Calculated properties

| formula | system | theory | remark | initial-state O 1s binding-energy shift caused by the defect (one atom 2.8 Å from the defect's centre) [eV] | initial-state Si 2p binding-energy shift caused by the defect (one atom 3.3 Å from the defect's centre) [eV] | initial-state Si 2p binding-energy shift caused by the defect (one atom 3.4 Å from the defect's centre) [eV] | initial-state Si 2p binding-energy shift caused by the defect (one atom 3.5 Å from the defect's centre) [eV] | initial-state O 1s binding-energy shift caused by the defect (one atom 3.7 Å from the defect's centre) [eV] | initial-state O 1s binding-energy shift caused by the defect (mean over 2 atoms 3.8 Å from the defect's centre) [eV] |
|---|---|---|---|---|---|---|---|---|---|
| HfO2/SiO2/Si0.5Ge0.5(001) (channel strained to Si) | O vacancy (charge 0; 2.3 Å into the amorphous SiO2 from the Si0.5Ge0.5/SiO2 interface at the channel's upper face; nearest its centre are Si at 1.2 Å, Si at 1.4 Å and O at 2.2 Å) in a stack | PBEsol on HSE06 geometries | atoms' shifts narrowly missed their lab check; one small model of the interface; the alloy is an ordered stand-in | -0.04 | -0.04 | -0.02 | 0.06 | -0.01 | -0.03 |